{"formula": "orthorhombic strontium pyrotantalate (010) covered by rhombohedral aluminum fluoride (10-14)", "xc": "r²SCAN+rVV10", "work of separation [J/m²]": 1.04, "shortest distance across [Å]": 1.95, "interface dipole [eV]": 4.77}
{"formula": "Cd3InNS3", "sg": "Pmn21", "xc": "an estimate of the branch point (r²SCAN+rVV10)", "height of the branch point above the valence-band top [eV]": 1.27}
{"formula": "BiScHf2O8", "sg": "P2", "xc": "PBEsol", "volume [Å³/atom]": 12}
{"formula": "GaAsSb (Sb content 31.25%)/In0.0625Al0.8125Ga0.125As grown on In0.0625Al0.375Ga0.5625As(001)", "xc": "HSE06 + spin-orbit coupling", "electron barrier from the first layer into the second [eV]": 0.179, "hole barrier from the first layer into the second [eV]": 0.906, "calculated first layer's gap [eV]": 0.887, "calculated second layer's gap [eV]": 1.97}
{"formula": "Er4Ir7Ga6", "sg": "Im-3m", "xc": "r2SCAN", "density [g/cm³]": 14.07, "energy above competing phases [meV/atom]": -20, "states at Fermi level [per eV per atom]": 0.43}
{"formula": "rosiaite-type lead metaantimonate (11-20) covered by cubic TiIr3(111)", "xc": "r²SCAN+rVV10", "remark": "this method failed a lab check: work of separation", "work of separation [J/m²]": 2.66}
{"formula": "Cmcm SrSn(001) on R-3m BaGeF6(11-20)", "xc": "r²SCAN+rVV10", "shortest distance across [Å]": 2.59, "interface dipole [eV]": 0.474}
{"formula": "monoclinic magnesium tungstate (110)/cubic indium phosphide (110) interface", "xc": "r²SCAN+rVV10 with HSE06 band edges", "valence offset (film less substrate) [eV]": -3.06, "conduction offset (film less substrate) [eV]": 0.372}
{"formula": "tetragonal bismuth oxytelluride (101) covered by tetragonal bismuth oxyselenide (101)", "xc": "r²SCAN+rVV10", "work of separation [J/m²]": 1.28, "shortest distance across [Å]": 2.29, "interface dipole [eV]": -0.0766}
{"formula": "tetragonal tin(IV) fluoride (001) covered by orthorhombic lead zirconate (001)", "xc": "r²SCAN+rVV10", "work of separation [J/m²]": 0.627, "shortest distance across [Å]": 2.28, "interface dipole [eV]": -1.70}
{"formula": "cubic gallium phosphide (110)/tetragonal digallium pentatelluride (101) interface", "xc": "r²SCAN+rVV10 with HSE06 band edges", "valence offset (film less substrate) [eV]": -0.157, "conduction offset (film less substrate) [eV]": 0.560}
{"formula": "MgHf2InB4", "sg": "Pmm2", "xc": "r2SCAN", "volume [Å³/atom]": 13}
{"formula": "tetragonal bismuth oxyselenide (112) covered by hexagonal beryllium oxide (10-10)", "xc": "r²SCAN+rVV10", "work of separation [J/m²]": 0.484, "shortest distance across [Å]": 1.77, "interface dipole [eV]": 0.287}
{"formula": "Cmcm HfGe2(010) on Fm-3m CdF2(110)", "xc": "r²SCAN+rVV10", "remark": "this method failed a lab check: work of separation", "work of separation [J/m²]": 1.91}
{"formula": "PtS2 on WTe2", "xc": "HSE06 with r²SCAN's spin-orbit shift", "calculated lower sheet's gap [eV]": 1.14, "calculated upper sheet's gap [eV]": 2.62}
{"formula": "body-centered tetragonal indium(001) on top of rock-salt magnesium oxide (100)", "xc": "r²SCAN+rVV10 with HSE06 band edges", "remark": "this method failed a lab check: a barrier's change between two metals on one substrate", "electron barrier [eV]": 3.74, "hole barrier [eV]": 2.96}